compound  symmetry  method  heat of formation [eV atom⁻¹]
Cs16Hg7BeI8Br24  Cm  HSEsol  -1.38